## isolated neutral Ge–Hf atom pair, lowest-energy state found, with respect to the isolated atoms
scalar-relativistic LDA results
remark: not checked against measurements
E_int at R = 0.8 Å: 456.3 eV
E_int at R = 0.9 Å: 276.1 eV